r2SCAN on HSE06 geometries predicts that a N interstitial paired with a Zr dopant on an Al site in wurtzite AlN (P63mc) (charge +1, spin 1/2, about C1 symmetry, nucleus: N with 1 N at 1.34 Å, 2 Al at 1.87 to 1.91 Å and 1 Zr at 2.16 Å, part of the defect, 1.34 Å from the atom with the most spin) (remark: in a test radical the isotropic part was over 25% off the all-electron value) has an a_iso(¹⁴N) of 14.1 MHz and an axial part b of the ¹⁴N hyperfine interaction (A∥ = a_iso + 2b) of 15.0 MHz.
PBEsol on HSE06 geometries predicts that a B vacancy paired with an O dopant on a N site in zinc blende BN (charge +1, spin 3/2, about C3v symmetry, nucleus: N with 4 B at 1.56 to 1.57 Å, 2.41 Å from the atom with the most spin, mean of 6 alike) (remark: a state with opposed spins is lower; not HSE06's ground state) has an a_iso(¹⁴N) of 2.03 MHz, an axial part b of the ¹⁴N hyperfine interaction (A∥ = a_iso + 2b) of 0.97 MHz, a quadrupolar coupling constant C_Q for nitrogen-14 of 0.30 MHz and an integrated spin magnetization in the atom's Voronoi volume of 0.051 electrons.